Computed values

* Ge–O scission by HF₂⁻(aq) in the Ge(OH)F₂-OSiH₃ cluster representing the oxide of SiGe, 3 further explicit waters, etchant at 1 mol/L, associative path: PBE0-D3(BJ)/SMD//B3LYP-D4 (remark: this method missed its lab check) Gibbs energy of the product complex relative to the separated reactants (25 °C) -39.1 kJ/mol
* acid hydrolysis of the Si–H bond in Si(OH)₃-H by aqueous H₃O⁺, 3 further explicit waters, etchant at 1 mol/L, associative path: ωB97M-V/C-PCM//B3LYP-D4 (remark: this method missed its lab check; a structure keeps a stray imaginary mode; probably too high, as the hydronium must stay beside the bond) Gibbs energy of the product complex relative to the separated reactants (25 °C) -40.1 kJ/mol
* the aqueous cleavage of the Si-C bond of SiF3-CH2Si(OH)3 (a cluster model of SiC or SiCO) by F⁻, 3 further explicit waters, etchant at 1 mol/L, associative path: ωB97M-V/C-PCM//B3LYP-D4 (remark: this method missed its lab check) Gibbs energy of the product complex relative to the separated reactants (25 °C) -122.4 kJ/mol
* the aqueous cleavage of the Si-Si bond of Si(OH)3-SiH2F (a cluster model of silicon) by OH⁻, 3 further explicit waters, etchant at 1 mol/L, associative path: LC-ωPBE-D3(BJ)/SMD//B3LYP-D4 (remark: this method missed its lab check) Gibbs energy of the product complex relative to the separated reactants (25 °C) -123.4 kJ/mol